Calculations on ZnIn2SnP4 [I-4] with r2SCAN yield a net spin moment of 0.00 Bohr magnetons per atom.